| Crystal | Space group | Case | Method | Remark | Result |
|---|---|---|---|---|---|
| amorphous oxide of In and Zn in the atomic ratio 1:3 | - | O atom (neighbours Zn at 2.01 Å (which has 4 O), Zn at 2.05 Å (4 O), Zn at 2.06 Å (4 O), In at 2.18 Å (5 O)), defect-free, quenched sample 5, 1 eV broadening, energy scale calibrated to ZnO's measured peak | r²SCAN with half a core hole | such values missed their lab check; a learned potential made the glass | E_onset (O K-edge, σ = 0.25 Mb) 531.44 eV; spectral centroid E_c of the oxygen K-edge absorption in the range 528 to 548 eV 538.59 eV; oxygen K-edge absorption peak energy (1st of 3 peaks) 533.9 eV; energy of the 2nd of 3 maxima in the oxygen K-edge X-ray absorption spectrum 539.5 eV; hν at O K-edge XAS peak 3 of 3 543.7 eV |
| TaSi2 | P6_222 | dissolved Cr, rich limits set by the pure elements or spontaneous vacancies, ignoring other compounds | DFT (r2SCAN) | not checked against measurements; this route is in doubt | activation energy for interstitial diffusion at equilibrium under Ta-rich conditions, referenced to the most stable site 4.25 eV; activation energy for interstitial diffusion at equilibrium under Si-rich conditions, referenced to the most stable site 5.16 eV |
| 4H-SiC | P6_3mc | titanium substituting for silicon neighboring an oxygen interstitial, 4H polytype, charge +1, Cs symmetry, local vibrational mode: the highest of 2, mainly a stretch of C-O | PBEsol at r²SCAN's lattice | - | harmonic vibrational frequency 1182 cm^-1 |
| AlHBr–Br bond-breaking step AlHBr2* → AlHBr* + Br* on Al-terminated D023-ZrAl3(110) | - | - | optB88-vdW//rev-vdW-DF2 | the same calculation in rev-vdW-DF2 missed its lab check | reaction barrier measured from the adsorbed reactant 0.23 eV; E_TS − E(gas-phase reactant) -2.05 eV |
| Si-Ge bond breaking by NH2O⁻(aq) in SiGe modeled as a SiH(GeH3)2-GeH3 cluster | - | 3 further explicit waters, etchant at 1 mol/L, associative path | ωB97M-V/C-PCM//B3LYP-D4 | this method missed its lab check; the change with temperature is unreliable; ωB97M-V's barriers for Ge and SiGe are far above those from measured etch rates | per-bond log10 TST rate (rate in s⁻¹) for 1 M etchant at T = 80 °C 3.9 |
| bixbyite Dy2O3 | - | selenium substituting for oxygen | r²SCAN with HSE06 band edges + a polaron self-interaction correction | a charge may not be stable; such peaks were too low in GaN | photoluminescence peak energy for radiative recombination of a conduction-band electron with the defect in charge state +1 2.33 eV |
| NiAl | Pm-3m | La migration by the vacancy mechanism, on Al's site, paired with a vacancy of Al | optB86b-vdW on r²SCAN geometries | the same calculation in r2SCAN missed its lab check | activation energy of diffusion at a fixed vacancy concentration 1.07 eV |
| ZnO:Si with compensating cation vacancies, layered hexagonal with the layers fixed flat, cation-site fractions 2.08% Si and 2.08% vacant | - | stress-free, one quasi-random Zn46SiO48 cell | DFT (LDA) | not checked against measurements | energy above the wurtzite phase 111.2 meV per formula unit |
| zinc-blende GaP | F-43m | Mg on Ga's site next to a vacancy of P, charge -3, spin 1/2, about Cs symmetry, nucleus: Ga with 3 P at 2.42 to 2.51 Å and 1 Mg at 2.95 Å, with the most spin, mean of 2 alike | r²SCAN on HSE06 geometries | the isotropic part lacks core polarization; in a test radical the isotropic part was over 25% off the all-electron value | ⁶⁹Ga isotropic hyperfine coupling 1799 MHz; dipolar hyperfine coupling T(⁶⁹Ga) (A∥ = A_iso + 2T) 32.4 MHz |
| O at the Σ17 (530)[001] STGB in bcc W | - | one solute atom per 0.88 nm² | RPBE | only its sign in r2SCAN was checked against measurements | Rice-Wang ΔW_sep per solute, most favorable free-surface site on either side of the fracture (< 0 embrittling) -2.89 eV |
| β-Si3N4(0001) covered with NH2 (6.0 nm⁻²) and NH (6.0 nm⁻²) | - | band of the Si-N stretch of NH2 bonded to Si (3 modes per cell) at the reacting site before the step N-H* + Si(nPr)Cl3 → N-Si(nPr)Cl2* + HCl, 1.5 nm² cell | DFT (PBEsol) | - | ⟨d⟩ of the stretching bonds 1.732 Å |
| amorphous oxide of In and Ga in the atomic ratio 1:5 | - | O atom (bonded to 1 In and 2 Ga; 2.91 Å from the defect) (the lower in coupling of 2 such) at an O vacancy (charge +2; the missing O was bonded to 1 In and 2 Ga; nearest metals In at 1.9 Å, Ga at 2.0 Å, Ga at 2.6 Å, Ga at 2.7 Å and In at 3.3 Å) | LAK on r²SCAN geometries | such values missed their lab check; a learned potential made the glass; includes a lasting rearrangement of the glass; the sign means little, as η is near 1 | electric quadrupole coupling constant C_Q of the O-17 nucleus -3.74 MHz |